[RPBE//rev-vdW-DF2] Ti(HCl)(NH2)Cl2 on the N/Ti-terminated (100) surface of TiN (remark: the same calculation in rev-vdW-DF2 missed its lab check): reaction energy to form it from solid titanium and gaseous HCl, NH3 and H2 = -3.88 eV